Calculated properties

## polar orthorhombic (Pca21) Hf0.5Zr0.5O2 with Ca on 6.25% of the cation sites and compensating vacancies on 3.12% of the O sites, (111) film at 0% biaxial strain, one quasi-random Hf15Zr15Ca2O62 cell, uniform polarization reversal with oxygen crossing the cation planes, through Pbcm
r2SCAN+rVV10 results
remark: not checked against measurements
ΔE_sw (switching barrier): 144.4 meV per formula unit
energy offset of the reversed-polarization state from the starting state, without dopant migration: 1.3 meV per formula unit
P_s = ΔP/2 along the c axis: 64.2 μC/cm²
P_s along the film normal: 37.2 μC/cm²

## (Be, Ti)-codoped w-GaN with Be on 4.17% and Ti on 4.17% of cation sites, zero stress, single Ga44Be2Ti2N48 SQS, homogeneous polarization switching via the nonpolar h-BN-like phase
LDA results
remark: not checked against measurements
ΔE_sw (switching barrier): 429.6 meV per formula unit
energy offset of the reversed-polarization state from the starting state, without dopant migration: -0.9 meV per formula unit
P_s = ΔP/2 along the c axis: 136.9 μC/cm²

## polar o-phase (Pca21) Hf0.5Zr0.5O2 containing uncompensated O vacancies at a site concentration of 1.56%, (001) film, +2% biaxial strain, Hf16Zr16O63 SQS cell, homogeneous polarization switching with polar and spacer layers interchanged
HSE06 on r2SCAN+rVV10 geometries results
remark: not checked against measurements; the path passes a structure below both polar states; may be too low, as this method's own top may lie elsewhere
ΔE_sw (switching barrier): 19.0 meV per formula unit

## polar orthorhombic (Pca21) HfO2 with Al on 3.12% of the cation sites and P on 3.12% of the cation sites, stress-free, one quasi-random Hf30AlPO64 cell, uniform polarization reversal with the polar and spacer layers swapping roles
r2SCAN+rVV10 results
remark: not checked against measurements; a more distorted form of the stress-free polar phase is lower; another path to the same state is lower
ΔE_sw (switching barrier): 63.6 meV per formula unit

## Sr-substituted polar orthorhombic HfO2 with Sr on 3.12% of cation sites and 1.56% of the O sites vacant to compensate it, +2% biaxially strained (001) film, disorder represented by a single Hf31SrO63 SQS, concerted polarization flip via Pbcm as the oxygens pass between cations from one side of their plane to the other
PBEsol results
remark: not checked against measurements
ΔE_sw (switching barrier): 165.8 meV per formula unit
energy offset of the reversed-polarization state from the starting state, without dopant migration: -0.1 meV per formula unit
P_s = ΔP/2 along the c axis: 68.6 μC/cm²

## Lu-substituted polar orthorhombic Hf0.5Zr0.5O2 with Lu on 6.25% of cation sites and 1.56% of the O sites vacant to compensate it, (001) film, 0% biaxial strain, Hf15Zr15Lu2O63 SQS cell, homogeneous polarization switching with polar and spacer layers interchanged
HSE06 on r2SCAN+rVV10 geometries results
remark: not checked against measurements
ΔE_sw (switching barrier): 48.4 meV per formula unit

## Y-doped wurtzite AlN with Y on 33.3% of cation sites, (0001) film, equibiaxial strain 0%, one SQS realization (Al32Y16N48), lowest unconstrained path found for polarization switching in 48 f.u.
r2SCAN+rVV10 results
remark: not checked against measurements
ΔE_sw (switching barrier): 27.7 meV per formula unit

## Zn-substituted polar orthorhombic ZrO2 with Zn on 3.12% of cation sites and 1.56% of the O sites vacant to compensate it, 0% biaxially strained (111) film, disorder represented by a single Zr31ZnO63 SQS, concerted polarization flip via Pbcm as the oxygens pass between cations from one side of their plane to the other
r2SCAN+rVV10 results
remark: not checked against measurements
ΔE_sw (switching barrier): 125.7 meV per formula unit
energy offset of the reversed-polarization state from the starting state, without dopant migration: 0.0 meV per formula unit
P_s = ΔP/2 along the c axis: 66.0 μC/cm²
P_s along the film normal: 38.5 μC/cm²